Calculated properties

With PBEsol on HSE06 geometries, we obtain for Li_Ga-Fe_Ga in wurtzite GaN (charge 0, spin 5/2, about C1 symmetry, nucleus: Ga with 4 N at 1.93 to 1.96 Å, 3.2 Å from the atom with the most spin) (remark: the ground state is unsure; may be spin-contaminated; not a gapped ground state in this method) a ⁶⁹Ga quadrupolar coupling constant C_Q of 10.0 MHz and a net spin within the atom's Voronoi cell of 0.023 electrons.
Calculations on K_Ga in β-Ga2O3 (charge -1, spin 1/2, on the Ga site with 6 O at a mean 2.00 Å, about C1 symmetry, nucleus: Ga with 4 O at 1.81 to 1.91 Å, 1.91 Å from the atom with the most spin) with DD-PBE0 on HSE06 geometries (remark: this charge is never the stable one) yield a ⁶⁹Ga quadrupolar coupling constant C_Q of 28.9 MHz and a net spin within the atom's Voronoi cell of -0.004 electrons.